DFT results

Within HSE06, the As_N–Be_Ga complex in GaN (charge 0, spin 1/2, about Cs symmetry, nucleus: Ga with 3 N at 1.92 to 1.93 Å and 1 As at 2.30 Å, 2.3 Å from the atom with the most spin) is found to have a ⁶⁹Ga quadrupole coupling constant of 14.9 MHz, a η_Q of 0.44, a Voronoi spin population of the atom of 0.016 electrons, a s-orbital spin population in the atom's PAW sphere of -0.002 electrons, a local p-channel spin population (PAW-sphere projection) of 0.003 electrons and a d contribution to the site's PAW-sphere spin magnetisation of 0.005 electrons.